DFT results

formula, space group, theory, result
PbSc2Se4, Pnma, r²SCAN+rVV10, mh* along c 0.60 m₀; hole effective mass along [010] 1.2 m₀; hole effective mass along a 1.8 m₀
Sr3Se2S, No. 164, r²SCAN+rVV10, effective hole mass parallel to the ab plane 0.82 m₀; mh* along c 1.0 m₀